First-principles data

| compound | symmetry | theory | linear dichroism in F K-edge XAS [Mb] | BSE core-exciton binding energy of the first F K-edge peak [eV] |
|---|---|---|---|---|
| Ca2BiF | P21/c | BSE on r²SCAN | 0.55 | 0.1 |
| bcc sulfur hexafluoride | Im-3m | BSE on r²SCAN | 0.00 | 6.1 |
| SrYF5 | C2/c | BSE on r²SCAN | 1.06 | 2.6 |
| B2F4 | P21/c | BSE on r²SCAN | 1.76 | 5.2 |
| LaHf2F11 | Ibam | BSE on r²SCAN | 0.94 | 2.9 |
| trigonal lithium hexafluorozirconate | - | BSE on r²SCAN | 0.08 | 4.1 |
| RbSeO2F | Pnma | BSE on r²SCAN | 5.11 | 3.1 |
| Hg3SiS2F6 | P-3m1 | BSE on r²SCAN | 0.311 | -0.1 |
| Rb2PdCl3F | Amm2 | BSE on r²SCAN | 3.51 | 3.0 |
| Rb3RhF6 | Fm-3m | BSE on r²SCAN | 0.00 | 4.4 |
| cubic perovskite RbMgF3 | Pm-3m | BSE on r²SCAN | 0.00 | 0.4 |
| barium zinc fluoride | Cmc21 | BSE on r²SCAN | 3.13 | 0.7 |
| rubidium fluorosulfite | P21/m | BSE on r²SCAN | 6.21 | 4.6 |
| (NO2)TaF6 | Cmmm | BSE on r²SCAN | 1.33 | 1.8 |